A Zn atom (bonded to 4 O at 1.93 to 2.13 Å) (the higher in coupling of 2 such) in a-InGaZnO4 obtained at a quenching rate of 3 K ps⁻¹ (quenched structure 2, no defects) was studied in DFT (r2SCAN) (remark: such values missed their lab check; a learned potential made the glass), where its quadrupole coupling C_Q of ⁶⁷Zn equals 24.1 MHz and its field-gradient asymmetry η equals 0.69.